We ran PET-OMat-S (machine-learned potential) on HfRh₂As₂ (space group P3̄m1, No. 164) and found that its volume is 17.6 Å³/atom.
We ran HSE06 on Pd4Ag2AlGa (space group Pmmm) (1 + 1 superlattice) and found that its volume is 15.3 Å³/atom.
We ran PET-OMAD-S (machine-learned potential) on V3Mo3Si2 (space group R-3) (2 + 2 superlattice) and found that its volume is 13.4 Å³/atom.
We ran r2SCAN on Ca₂Pt₂Zn (space group Immm, No. 71) and found that its volume is 20.9 Å³/atom.